First-principles data

lithium cyanate (No. 160) by r2SCAN+rVV10 → E_form -1.1 eV/atom
Ir2CuBe3 (No. 164), no spin by DFT-r2SCAN → mass per unit volume 12.69 g/cm3, atomization energy per atom 5.43 eV/atom, Fermi-level density of states 0.18 per eV per atom